Simulation summary

compound  symmetry  system  functional  remark  result  observed
γ′-Fe₄N  Pm3̄m  -  HSE  -  N(E) within ~0.4 eV of EF 0.310 states/eV per atom; spin polarisation near the Fermi level -75.62 %; largest atomic spin magnetic moment 3.127 μ_B  ordered moment 2 μB (for Fe, face-centre site)
NbNiPt  C2/c  -  GGA-PBEsol  -  N(E) within ~0.4 eV of EF 0.687 states/eV per atom; shear modulus (VRH average) 91.14 GPa; VRH Young's modulus 243.2 GPa; Γ-point frequency of the computational cell's topmost phonon branch 280.2 1/cm; alloy formation enthalpy from the Immm parent compounds NbPt₂ and NbNi₂ -7.467 meV atom⁻¹; Poisson's ratio νH in the Hill approximation 0.334  -
AsYZr  I4/mmm  -  DFT-LDA  -  N(E) within ~0.4 eV of EF 0.769 states/eV per atom  -
W4AlB  I422  -  DFT-LDA  -  N(E) within ~0.4 eV of EF 0.624 states/eV per atom  -
MoNbSi₈W₂  Cmmm  -  MS0  -  N(E) within ~0.4 eV of EF 0.207 states/eV per atom  -
Br₂ClZr  Ama2  -  r²SCAN+rVV10  -  N(E) within ~0.4 eV of EF 0.560 states/eV per atom  -
BaHfP2  C2/m  -  optB88-vdW  -  N(E) within ~0.4 eV of EF 0.206 states/eV per atom  -
CPb₃  P3m1  -  DFT-LDA  -  N(E) within ~0.4 eV of EF 0.400 states/eV per atom  -
Hf2Zr3TiN6  P-62m  -  r²SCAN  -  N(E) within ~0.4 eV of EF 0.295 states/eV per atom  -
Cd₂Ni₂PdZn  I4mm  -  AM05  -  N(E) within ~0.4 eV of EF 0.431 states/eV per atom; alloy formation enthalpy from the P4/mmm parent compounds PdNi₂Zn₃ and PdNi₂Cd₃ 30.65 meV atom⁻¹  -
9R-BaRuO3  R-3m  +5.4% shear strain between [1-100] and [11-20]  AM05  -  N(E) within ~0.4 eV of EF 0.588 states/eV per atom; elastic strain energy 6.958 meV atom⁻¹; shear stress σs 2.932 GPa  -
BiPS₃SbSc₆  C2  -  MGGAC  -  N(E) within ~0.4 eV of EF 0.407 states/eV per atom  -
TiZn2Ge  C2/m  -  optB86b-vdW  -  N(E) within ~0.4 eV of EF 0.380 states/eV per atom  -
NbPd₂Ti₃  P4/mmm  -  GGA-PBEsol  -  N(E) within ~0.4 eV of EF 1.238 states/eV per atom  -
InNi₆Sc₃Zn₂  Immm  -  GGA-PBEsol  doubtful: the average over energy may be far from the value at the Fermi level itself, and can even change the other way  N(E) within ~0.4 eV of EF 0.669 states/eV per atom  -
AlAu  P6̄m2  (1,1) superlattice  WC  -  N(E) within ~0.4 eV of EF 0.330 states/eV per atom  -
GaNi₃  Pm3̄m  -  r²SCAN  -  N(E) within ~0.4 eV of EF 0.656 states/eV per atom; spin polarisation near the Fermi level -51.67 %; Γ-point frequency of the computational cell's topmost phonon branch 289.4 1/cm; largest atomic spin magnetic moment 0.358 μ_B  -
Ti2Co  I4/mcm  -  GGA-PBEsol  -  N(E) within ~0.4 eV of EF 1.345 states/eV per atom; Γ-point frequency of the computational cell's topmost phonon branch 295.8 1/cm  -
AlC₂Nb₂Ti  P6₃/mmc  -  WC  -  N(E) within ~0.4 eV of EF 0.310 states/eV per atom  -
Ga₂SbSe  C2/m  -  HSE  -  N(E) within ~0.4 eV of EF 0.306 states/eV per atom  -
HfPtS₅TeZr  Cm  -  OFR2  -  N(E) within ~0.4 eV of EF 0.323 states/eV per atom  -
Ca₂O₆ScW  C2/m  -  r²SCAN  -  N(E) within ~0.4 eV of EF 0.375 states/eV per atom  -
CdIr₃Mg₂Ru₃Ti₃  Imm2  -  GGA-PBEsol  -  N(E) within ~0.4 eV of EF 0.737 states/eV per atom; shear modulus (VRH average) 85.27 GPa; VRH Young's modulus 224.7 GPa; Γ-point frequency of the computational cell's topmost phonon branch 349.2 1/cm; alloy formation enthalpy from the F4̄3m parent compounds MgTiRuIr and CdTiRuIr -2.828 meV atom⁻¹; Poisson's ratio νH in the Hill approximation 0.318  -
AlGa5N3P3  Cm  -  BEEF-vdW  -  N(E) within ~0.4 eV of EF 0.081 states/eV per atom; alloy formation enthalpy from the R3m parent compounds Al₂NP and Ga₂NP 13.40 meV atom⁻¹  -